Simulation summary

Crystal & Space group & Functional & Bulk modulus K [GPa] \\
\hline
cubic sodium wolframate & - & r2SCAN+rVV10 & 65 \\
FeIn3O6 & Ia-3 & r2SCAN+U & 174 \\
ordered CdAs$_{1.5}$P$_{0.5}$ & C2 & r2SCAN+rVV10 & 49 \\
B4 Be1 Cr3 Si1 & Imm2 & PBEsol & 267 \\
magnesium fluosilicate & R-3 & r²SCAN & 32 \\
As1 Cs3 Te3 & P2$_{1}$/c & r2SCAN+rVV10 & 14 \\
As7 Ba11 In1 Sb2 & Iba2 & r2SCAN+rVV10 & 32 \\
Ni2 O9 Zn5 & I4$_{1}$/acd & r2SCAN+U & 168 \\